{"compound": "orthorhombic MgHg2S3", "space_group": "Imm2", "system": "In_Mg", "method": "the study of a defect (r2SCAN+rVV10, against HSE06's band edges)", "formation energy of the defect with the Fermi level at mid-gap, under growth conditions that favour it [eV]": -0.52, "ΔHf of the defect at EF = E_VBM + Eg/2 on its energetically preferred site, in its most favorable growth limit [eV]": -0.52}
{"compound": "LiTaF6", "space_group": "R-3", "method": "r2SCAN+rVV10", "splitting between the lowest and next conduction bands at the conduction band minimum [eV]": 0.07, "smallest separation ΔE_min to the next band for near-edge hole states [eV]": 0.00, "hole effective mass in the lightest direction [m_0]": 12.41, "largest principal effective mass of holes [m_0]": 16.18, "energy separation between the VBM and the opposite-spin valence band edge [eV]": 0.00, "energy separation to the next band at the valence band maximum [eV]": 0.05}
{"compound": "Fe4Pd5", "space_group": "I4/mmm", "system": "(301) surface", "method": "RPBE", "energy of hydrogen adsorption with the revised Perdew–Burke–Ernzerhof (RPBE) functional [eV]": -0.36, "energy of sulfur adsorption with the revised Perdew–Burke–Ernzerhof (RPBE) functional [eV]": -1.64, "RPBE adsorption energy difference E_ads(H) − E_ads(S) [eV]": 1.28}
{"compound": "rhombohedral Bi2Sb2S3 (10-17)", "space_group": "R-3m", "method": "r2SCAN+rVV10", "surface formation energy [J m-2]": 0.60}
{"compound": "tetragonal HfTaPd6 (1 1 1)", "space_group": "P4/mmm", "method": "r2SCAN", "work function φ [eV]": 4.37}
{"compound": "Al2Ti5N3", "space_group": "R-3m", "method": "r2SCAN", "net magnetic moment μ [μB/atom]": 0.00}
{"compound": "trigonal ZnCoB4C16N16", "space_group": "P-3m1", "method": "r2SCAN+rVV10", "calculated band gap Eg [eV]": 1.46}
{"compound": "α-AgSbS2", "space_group": "C2/c", "method": "HSE06 with spin-orbit coupling where it matters, averaged at 300 K, over all directions", "avg. mh* at the HSE06 level [m_0]": 1.17}